First-principles data

| Crystal | Space group | Case | Functional | Remark | Result | measured |
|---|---|---|---|---|---|---|
| manganese palladium phosphide (MnPdP) | P4/nmm | (100) surface, 7.3 Å slab | hybrid DFT (HSE06) | - | net magnetic moment μ 1.2 μB/atom | - |
| Au6AgSn5 | Pm | neutral Sn vacancy (site 5 of 5), 24-atom cell, from the pure elements | hybrid DFT (HSE06) | doubtful: it includes the strain energy of another functional's geometry | ΔEf 1.2 eV | - |
| C2F6SiTi6 | P-31m | - | r²SCAN+D3(BJ) | - | heat of formation -2.1 eV/atom | - |
| VNi5 | C2/m | - | DFT (LDA) | - | calculated bandgap 0.0 eV | - |
| ordered Si0.5Ge0.4Sn0.1 | Cm | neutral germanium self-interstitial, 30 atoms per supercell, pure elements as reference | r²SCAN+rVV10 | - | ΔEf 4.0 eV | - |
| ordered GeS0.25Se0.25Te0.5 | R3m | - | DFT-PBEsol | - | calculated widest band gap in the vicinity of the Fermi level 0.363 eV; calculated E_LUMO − E_HOMO 0.363 eV | - |
| TiCu2Al | Fm-3m | W substituting for Cu, 1 in 16 | SOGGA | - | substitution energy E_sub 1.2 eV | - |
| HfNb2Sn intermetallic | P21/m | (100) surface, 8.5 Å slab | MACE-MPA-0 (machine-learned potential) | - | γ_surf 1.8 J m-2 | - |
| titanium niobium antimonide (Ti2NbSb) | P4/mmm | - | N12 | - | DOS near EF (about ±0.4 eV) 0.808 states/eV per atom | - |
| Y3RhPd2In2Sn | Amm2 | (010) surface, 13.2 Å film | HSE12s | doubtful: it includes the strain energy of another functional's geometry | γ_surf 1.4 J m-2 | - |
| Br2CaClNa | Cmcm | neutral vacant bromine site, cell size N_atoms = 30 | hybrid DFT (HSE06) | - | calculated widest band gap in the vicinity of the Fermi level 3.706 eV; calculated E_LUMO − E_HOMO 0.906 eV; M_tot per cell 1 μ_B; largest atomic spin magnetic moment 0.053 μ_B | - |
| AlSiO3 | P-31m | (10-10) surface, 12.3 Å film | DFT-PBEsol | - | γ_surf 1.5 J m-2 | - |
| InAuNiSn | C2/m | - | hybrid DFT (HSE06) | doubtful: it includes the strain energy of another functional's geometry | heat of formation -0.2 eV/atom | - |
| potassium barium antimonide (KBaSb) | P63/mmc | (11-20) surface, 11.9 Å slab | WC | - | VBM depth below vacuum 2.5 eV | - |
| 6H-I2Pb | P3m1 | - | GLLB-SC | - | calculated bandgap 3.8 eV | I2Pb (hexagonal, P-3m1): band gap 2.3 eV (300 K, direct) |
| ordered In0.25Ga0.75Te0.75Se0.25 | P3m1 | - | B3PW91 | - | calculated widest band gap in the vicinity of the Fermi level 1.520 eV; calculated E_LUMO − E_HOMO 1.520 eV | - |